DFT results

Q: What does r2SCAN molecular dynamics give for the recoil ejection of SiH2 from the surface of Si₀.₅Ge₀.₅(100)(2×1) with one H at each end of every dimer, after taking up 2.4 × 10¹⁴ HF/cm² (single trajectory, recoil energy 5.216 eV, whole SiH₂ group kicked along the outward surface normal, 2 Si–Ge bonds to the surface, group's Si atom 2.95 Å below the topmost atom, 1.22 nm² cell, 0 K)?
A: The greatest force pulling the SiH2 back is 3.38 eV/Å, the rise of the SiH2 at the greatest force is 0.93 Å, the angle of its flight from the normal (as the SiH2 comes clear) is 21 degrees, the kinetic energy of its lateral motion (as the SiH2 comes clear) is 0.03 eV, the kinetic energy of its rotation and vibration (as the SiH2 comes clear) is 0.01 eV and the kinetic energy of the slab (as the SiH2 comes clear) is 0.30 eV.